Crystal	Case	Theory	Ground-state q_Bader(Hf) [e]	Δq_Bader(Hf) relative to the pristine bulk [e]
monoclinic hafnium dioxide	pair made of an O vacancy and a N atom occupying an O lattice site, charge +3, on the O site with 3 Hf at 2.04 to 2.14 Å, atom: Hf with 5 O at 2.06 to 2.16 Å and 1 N at 2.15 Å, 2.2 Å from the defect	r²SCAN	2.56	-0.09